First-principles data

At the PBEsol level, Pb₃Sn₃S₂Se₄ in P3̄m1 shows an incompressibility of 57 GPa. At the SevenNet-l3i5 (machine-learned potential) level, LiNa2F4 in Fd-3m shows an incompressibility of 35 GPa. At the PET-MAD-S 1.6 (machine-learned potential) level, Ga₅N₃PAs in R3m shows an incompressibility of 120 GPa. According to PBEsol, SrCa₄Mg in P4/mmm has an incompressibility of 18 GPa.